| formula | space group | system | method | remark | result | experiment |
|---|---|---|---|---|---|---|
| Ge4S2SeTe | R3m | R3m order with 20% unlike pairs | PET-MAD-S 1.6 (machine-learned potential) | - | volume per atom 23.5 Å³ per atom | - |
| CrSb2 | Pnn2 | - | r2SCAN+rVV10 | - | D(E) averaged from about 0.4 eV below to about 0.4 eV above EF 0.300 states/eV per atom; maximum atom-resolved spin moment 3.160 μB | CrSb2 (marcasite/loellingite type, Pnnm): ordered moment = 1.94 μB (for Cr, 4 K, neutron diffraction) |
| Na3CrO8 | I-42m | - | PBEsol | doubtful | mh* (harmonic average over directions) 3.198 m₀ | - |
| CoAg2GeSe4 | #31 | spin spiral, turn angle 90° | PBEsol | - | net magnetic moment μ 0.00 μB/atom | - |
| YCuO3 | R-3c | - | HSE12s | - | D(E) averaged from about 0.2 eV below to about 0.2 eV above EF 0.159 states/eV per atom | - |
| C2N2Te | Cmce | at 1.5 GPa | HSE06+D3 | - | average electron effective mass 0.79 m₀ | - |
| AlB2-type TiB2 | P6/mmm | +2.4% uniaxial strain along [11-20] | HSE06 | - | D(E) averaged from about 0.2 eV below to about 0.2 eV above EF 0.097 states/eV per atom; E_strained − E_unstrained 9.989 meV atom⁻¹; uniaxial normal stress (compression negative) 15.64 GPa | - |
| YLaSi2O7 | #12 | C2 chemical order, 67% hetero-pairs | HSE06 | - | volume per atom 13.7 Å³ per atom | - |
| GeBr4 | #121 | at 1.5 gigapascals | HSE06+BSE | - | ground-state direct-exciton binding energy 1.537 eV; EX (lowest bright state) 3.251 eV; refractive index at λ = 589 nm from the Bethe–Salpeter equation 2.042 | - |
| GaAlSSe2 | #78 | - | PET-OMat-S (machine-learned potential) | - | E_form -0.75 eV per atom | - |
| MgPb2Se3 | #71 | under biaxial strain of +2% in the (001) plane | r2SCAN | - | mh* (harmonic average over directions) 0.226 m₀; E_strained − E_unstrained 6.419 meV atom⁻¹; average in-plane normal stress (+ tensile, − compressive) 1.914 GPa | - |
| Heusler GaFe2Ti | - | under biaxial strain of +1.5% in the (001) plane | r2SCAN | doubtful | net magnetic moment μ 0.92 μB/atom | - |